{"formula": "α-quartz SiO2", "sg": "P3221", "case": "C on O's site next to interstitial Cu, net spin 1 μB at charge 0 and 0 μB at charge -1, in a metastable form at charge 0", "xc": "HISS", "remark": "such values missed their lab check", "energy released on relaxing charge state 0 from the equilibrium geometry of charge state -1 to its own [eV]": 1.48, "energy released on relaxing charge state -1 from the equilibrium geometry of charge state 0 to its own [eV]": 1.30}